Computed values

| compound | symmetry | system | functional | remark | result |
|---|---|---|---|---|---|
| In₃AlGa₂P₃Sb₃ | P31m | - | GGA-PBEsol | - | bulk elastic modulus 58 GPa |
| Ti₂Ta₂Se₇Te | Pm | - | r2SCAN+D3(BJ) | - | volume 22.7 Å³ per atom |
| Cr₃Ni₅ | Cmmm | - | optPBE-vdW | doubtful | net magnetization 0.27 μ_B/atom |
| Ag₂MnSiS₄ | I4̄2m | 120° spin-spiral state | GGA-PBEsol | - | net magnetization 0.00 μ_B/atom |